Computed values

1. pristine TiN(100), tricarbonyl(trimethylenemethane)ruthenium adsorbed on a full inhibitor layer of iodoethane (bound by EtI → C2H5* + I*; 1.7 per nm²), supercell area of 1.78 nm²: r²SCAN+rVV10 (remark: its electronic state is in doubt) closest approach of the molecule's O to any surface Ti atom 2.38 Å, h(Ru) of the precursor above the uppermost heavy atom of the unperturbed layer 1.0 Å, Bader charge of the adsorbate -0.07 e